First-principles data

With r2SCAN, we obtain for a Zn atom (bonded to 4 O at 1.94 to 2.10 Å) in a-InGaZnO (In:Ga:Zn = 3:1:2) (defect-free, quenched sample 7) (remark: such values missed their lab check; a learned potential made the glass) a ⁶⁷Zn quadrupolar coupling constant C_Q of 17.0 MHz and an EFG tensor asymmetry of 0.86.
With HSE06 on r2SCAN geometries, we obtain for a Zn atom (bonded to 4 O at 1.90 to 2.04 Å) (the higher in coupling of 2 such) in amorphous oxide of In and Zn in the atomic ratio 1:3 (defect-free, quenched sample 2) (remark: such values missed their lab check; a learned potential made the glass) a ⁶⁷Zn quadrupolar coupling constant C_Q of 18.8 MHz.
With r2SCAN, we obtain for a Zn atom (bonded to 5 O; 3.53 Å from the defect) at an O vacancy (charge 0; the missing O was bonded to 3 In; nearest metals In at 1.9 Å, In at 2.5 Å, In at 2.5 Å, In at 3.1 Å and In at 3.3 Å) in amorphous oxide of In and Zn in the atomic ratio 5:1 (remark: such values missed their lab check; a learned potential made the glass; it may ionize in a larger cell) a ⁶⁷Zn quadrupolar coupling constant C_Q of 32.2 MHz and an EFG tensor asymmetry of 0.74.
Calculations on a Zn atom (bonded to 4 O and 1 H; to 3 O without the defect; 1.76 Å from the defect) at an O vacancy holding one H (charge +1; as H on metal; the missing O was bonded to 1 Ga and 2 Zn; nearest metals Zn at 2.1 Å, Ga at 2.2 Å, Zn at 2.5 Å, Zn at 3.3 Å and Ga at 3.8 Å) in amorphous InGaZnO4 of low density (5.53 g/cm³) with r2SCAN (remark: such values missed their lab check; a learned potential made the glass; includes a lasting rearrangement of the glass) yield a ⁶⁷Zn quadrupolar coupling constant C_Q of 28.4 MHz and an EFG tensor asymmetry of 0.40.
With HSE06 on r2SCAN geometries, we obtain for a Zn atom (bonded to 4 O at 1.88 to 2.07 Å) in amorphous oxide of In and Zn in the atomic ratio 1:2 (defect-free, quenched sample 2) (remark: such values missed their lab check; a learned potential made the glass) a ⁶⁷Zn quadrupolar coupling constant C_Q of -33.4 MHz.
Calculations on a Zn atom (bonded to 5 O at 2.01 to 2.33 Å) in amorphous In-Zn oxide (In:Zn = 1:5) (defect-free, quenched sample 2) with HSE06 on r2SCAN geometries (remark: such values missed their lab check; a learned potential made the glass) yield a ⁶⁷Zn quadrupolar coupling constant C_Q of -11.3 MHz.
Calculations on a Zn atom (bonded to 4 O at 1.93 to 2.22 Å) in a-InGaZnO (In:Ga:Zn = 1:3:6) (defect-free, quenched sample 4) with LAK on r2SCAN geometries (remark: such values missed their lab check; a learned potential made the glass) yield a ⁶⁷Zn quadrupolar coupling constant C_Q of 37.4 MHz.
Calculations on a Zn atom (with a share of the trapped electrons; neighbours O at 2.05, 2.14 and 2.14 Å; nearest metal Ga at 2.46 Å; 2.31 Å from the defect) at interstitial H (charge -1; as a hydroxyl; nearest metals Ga at 2.3 Å, Zn at 2.3 Å, Zn at 2.4 Å, Zn at 2.6 Å and Zn at 2.7 Å) in amorphous oxide of Ga and Zn in the atomic ratio 1:2 with r2SCAN (remark: such values missed their lab check; a learned potential made the glass; metals trap two of the electrons, and in HSE06 such forms are almost never as stable as charge +1; includes a lasting rearrangement of the glass) yield a ⁶⁷Zn quadrupolar coupling constant C_Q of -25.7 MHz and an EFG tensor asymmetry of 0.57.
Calculations on a Zn atom (neighbours O at 1.91, 1.98 and 2.05 Å; H at 1.65 Å; nearest metal Ga at 3.03 Å; 1.65 Å from the defect) at interstitial H (charge -1; as H on metal; nearest metals Zn at 1.7 Å, Zn at 1.7 Å, Zn at 2.4 Å, Zn at 3.1 Å and In at 3.1 Å) in a-InGaZnO (In:Ga:Zn = 1:3:2) with HSE06 on r2SCAN geometries (remark: such values missed their lab check; a learned potential made the glass; usually not the lowest form at this charge; the sign means little, as η is near 1) yield a ⁶⁷Zn quadrupolar coupling constant C_Q of -20.9 MHz and an EFG tensor asymmetry of 0.96.
Calculations on a Zn atom (with a share of the trapped electrons; neighbours O at 1.98, 2.04 and 2.06 Å; nearest metal In at 2.61 Å; 3.67 Å from the defect) at an O vacancy holding one H (charge -1; as H on metal; the missing O was bonded to 3 In and 1 Zn; nearest metals In at 2.2 Å, In at 2.2 Å, Zn at 2.3 Å, In at 2.3 Å and Ga at 3.2 Å) in amorphous In-Ga-Zn oxide (In:Ga:Zn = 4:2:3) with HSE06 on r2SCAN geometries (remark: such values missed their lab check; a learned potential made the glass; it may ionize in a larger cell; metals trap two of the electrons, and in HSE06 such forms are almost never as stable as charge +1) yield a ⁶⁷Zn quadrupolar coupling constant C_Q of 14.7 MHz and an EFG tensor asymmetry of 0.56.
Calculations on a Zn atom (bonded to 4 O; 3.05 Å from the defect) at interstitial H (charge +1; as a hydroxyl; nearest metals Zn at 2.5 Å, Zn at 2.6 Å, In at 2.8 Å, Zn at 2.9 Å and Zn at 3.0 Å) in a-InGaZnO (In:Ga:Zn = 2:1:2) with r2SCAN (remark: such values missed their lab check; a learned potential made the glass) yield a ⁶⁷Zn quadrupolar coupling constant C_Q of 18.2 MHz and an EFG tensor asymmetry of 0.38.
Calculations on a Zn atom (bonded to 4 O at 1.90 to 2.12 Å) in amorphous oxide of In and Zn in the atomic ratio 2:1 (defect-free, quenched sample 2) with HSE06 on r2SCAN geometries (remark: such values missed their lab check; a learned potential made the glass) yield a ⁶⁷Zn quadrupolar coupling constant C_Q of 21.6 MHz.
Calculations on a Zn atom (bonded to 5 O; 2.85 Å from the defect) at interstitial H (charge +1; as a hydroxyl; nearest metals Ga at 2.4 Å, Ga at 2.5 Å, Zn at 2.8 Å, Zn at 2.9 Å and Zn at 3.3 Å) in amorphous oxide of Ga and Zn in the atomic ratio 2:1 with r2SCAN (remark: such values missed their lab check; a learned potential made the glass; includes a lasting rearrangement of the glass) yield a ⁶⁷Zn quadrupolar coupling constant C_Q of 18.0 MHz and an EFG tensor asymmetry of 0.30.
With HSE06 on r2SCAN geometries, we obtain for a Zn atom (neighbours O at 1.97, 2.03, 2.07 and 2.19 Å; H at 1.86 Å; nearest metal Zn at 2.96 Å; 1.79 Å from the defect) at an O vacancy holding one H (charge +1; as H on metal; the missing O was bonded to 2 In and 2 Zn; nearest metals Zn at 1.8 Å, In at 2.2 Å, Zn at 2.6 Å, In at 3.1 Å and Ga at 3.1 Å) in a-InGaZnO (In:Ga:Zn = 3:1:1) (remark: such values missed their lab check; a learned potential made the glass) a ⁶⁷Zn quadrupolar coupling constant C_Q of 16.7 MHz and an EFG tensor asymmetry of 0.71.
With HSE06 on r2SCAN geometries, we obtain for a Zn atom (bonded to 5 O at 1.97 to 2.28 Å) in amorphous In-Ga-Zn oxide (In:Ga:Zn = 1:2:1) (defect-free, quenched sample 2) (remark: such values missed their lab check; a learned potential made the glass) a ⁶⁷Zn quadrupolar coupling constant C_Q of 22.9 MHz.
With HSE06 on r2SCAN geometries, we obtain for a Zn atom (bonded to 4 O at 1.92 to 2.08 Å) in a-InGaZnO (In:Ga:Zn = 1:1:4) (defect-free, quenched sample 2) (remark: such values missed their lab check; a learned potential made the glass) a ⁶⁷Zn quadrupolar coupling constant C_Q of 29.9 MHz.
Calculations on a Zn atom (bonded to 4 O at 1.90 to 2.06 Å) in a-InGaZnO (In:Ga:Zn = 5:1:3) (defect-free, quenched sample 3) with r2SCAN (remark: such values missed their lab check; a learned potential made the glass) yield a ⁶⁷Zn quadrupolar coupling constant C_Q of 27.4 MHz and an EFG tensor asymmetry of 0.87.
Calculations on a Zn atom (bonded to 4 O at 1.88 to 2.06 Å) (the higher in coupling of 2 such) in a-InGaZnO (In:Ga:Zn = 2:1:1) (defect-free, quenched sample 3) with r2SCAN (remark: such values missed their lab check; a learned potential made the glass; the sign means little, as η is near 1) yield a ⁶⁷Zn quadrupolar coupling constant C_Q of 20.9 MHz and an EFG tensor asymmetry of 0.92.
Calculations on a Zn atom (bonded to 4 O; 3.69 Å from the defect) at an O vacancy holding one H (charge +1; as H on metal; the missing O was bonded to 4 Zn; nearest metals Zn at 1.7 Å, Zn at 2.1 Å, Zn at 2.7 Å, Zn at 2.7 Å and Ga at 3.2 Å) in amorphous Ga-Zn oxide (Ga:Zn = 1:5) with HSE06 on r2SCAN geometries (remark: such values missed their lab check; a learned potential made the glass) yield a ⁶⁷Zn quadrupolar coupling constant C_Q of -20.5 MHz.
Calculations on a Zn atom (bonded to 4 O; 3.11 Å from the defect) at interstitial H (charge -1; as H on metal; nearest metals Zn at 1.8 Å, In at 1.9 Å, Ga at 2.9 Å, Zn at 3.1 Å and In at 3.1 Å) in amorphous In-Ga-Zn oxide (In:Ga:Zn = 3:2:1) with HSE06 on r2SCAN geometries (remark: such values missed their lab check; a learned potential made the glass; usually not the lowest form at this charge) yield a ⁶⁷Zn quadrupolar coupling constant C_Q of 18.3 MHz.
Calculations on a Zn atom (bonded to 4 O; 3.56 Å from the defect) at interstitial H (charge +1; as a hydroxyl; nearest metals Ga at 2.4 Å, In at 2.6 Å, In at 2.7 Å, In at 3.0 Å and Ga at 3.3 Å) in a-InGaZnO (In:Ga:Zn = 2:2:1) with LAK on r2SCAN geometries (remark: such values missed their lab check; a learned potential made the glass; includes a lasting rearrangement of the glass; the sign means little, as η is near 1) yield a ⁶⁷Zn quadrupolar coupling constant C_Q of -18.7 MHz.
With HSE06 on r2SCAN geometries, we obtain for a Zn atom (bonded to 4 O; to 5 O without the defect; 2.54 Å from the defect) at interstitial H (charge -1; as a hydroxyl; nearest metals Zn at 2.5 Å, Zn at 2.5 Å, Zn at 2.6 Å, Ga at 2.7 Å and In at 2.8 Å) in a-InGaZnO (In:Ga:Zn = 1:1:2) (remark: such values missed their lab check; a learned potential made the glass; metals trap two of the electrons, and in HSE06 such forms are almost never as stable as charge +1; includes a lasting rearrangement of the glass; the sign means little, as η is near 1) a ⁶⁷Zn quadrupolar coupling constant C_Q of -18.9 MHz.
Calculations on a Zn atom (bonded to 4 O at 1.99 to 2.04 Å) in amorphous oxide of In and Zn in the atomic ratio 1:1 (defect-free, quenched sample 2) with HSE06 on r2SCAN geometries (remark: such values missed their lab check; a learned potential made the glass) yield a ⁶⁷Zn quadrupolar coupling constant C_Q of 15.7 MHz.